First-principles data

* orthorhombic Au2Ag7In2Sn (Amm2, orthorhombic): r²SCAN (remark: doubtful: it includes the strain energy of another functional's geometry) energy of mixing ΔE_mix (reference states: Au2Ag7Sn3 and Au2Ag7In3, both in space group Amm2) 3.234 meV per atom